DFT results

compound & symmetry & method & net spin moment [μ_B/atom] \\
\hline
triclinic Sc$_{4}$Hf$_{3}$O$_{12}$ & P-1 & GGA-PBEsol & 0.0 \\
LiV6O7 & R-3 & r2SCAN meta-GGA & 0.0 \\